Simulation summary

| formula | space group | case | functional | remark | result |
|---|---|---|---|---|---|
| Ti8CN4 | P-4m2, #115 | W substituting for Ti (WTi) (site 1 of 4), 1 in 16 | r2SCAN meta-GGA | - | density of states within about 0.4 eV of the Fermi level 0.531 states/eV per atom |
| Y2LuScO6(001) surface | P2_1/c, #14 | 8.6 Å film | DFT (PBEsol) | - | electron affinity 2.5 eV |
| CdSn2S3 | Imm2, #44 | - | HSE06 hybrid DFT | doubtful | theoretical band gap 0.5 eV |
| Y2BiCu3O6 | C2/m, #12 | - | DFT (PBEsol) | - | energy of mixing from YCuO2 and BiCuO2 in the R-3m structure -10.06 meV/atom |
| AgCo2GaF8 | Cmmm, #65 | - | HSE06 hybrid DFT | not the ground state | theoretical widest gap near the Fermi level 3.430 eV; theoretical gap between filled and empty levels 3.430 eV; largest spin moment on one atom 2.728 μB |
| MgScPtAu | F-43m | Ag substituting for Au, 1 in 16 | DFT (PBEsol) | - | substitution energy 0.8 eV |
| Cr3Fe | R-3m, #166 | - | MEAM (force field) | without LO-TO splitting | highest zone-center phonon frequency 240 cm⁻¹ |
| LiNbO3-type nickel titanium oxide | - | Sb substituting for Ni (SbNi), 1 in 8 | r2SCAN meta-GGA | not the ground state | theoretical widest gap near the Fermi level 1.532 eV; theoretical gap between filled and empty levels 0.000 eV |
| FeNi6Ge | P4/mmm, #123 | neutral antisite Ge on the Ni sublattice (GeNi) (next to 4 Ge and 8 Ni), 32-atom cell | DFT (PBEsol) | - | mean outward shift of the defect site's first shell of neighbours 0.025 Å; largest shift of a host atom 0.138 Å |
| ScZnSn(010) surface | Pnma, #62 | 8.6 Å film | HSE06 hybrid DFT | doubtful: it includes the strain energy of another functional's geometry | surface energy 1.0 J/m² |
| CuSnSb | P3m1, #156 | neutral Sn vacancy (VSn), 27-atom cell, from the pure elements | r2SCAN meta-GGA | doubtful | formation energy 0.7 eV |
| GdLa2O3 | P-3m1, #164 | - | r2SCAN meta-GGA | without LO-TO splitting | highest zone-center phonon frequency 362 cm⁻¹ |